{"formula": "4H-SeZn", "xc": "HSE06@PBE", "theoretical E_g^dir [eV]": 2.132, "observed": "SeZn (F-43m): band gap = 2.7 eV (bulk)"}
{"formula": "Bi2O6TiZn", "sg": "R3, No. 146", "xc": "r2SCAN", "theoretical E_g^dir [eV]": 3.114}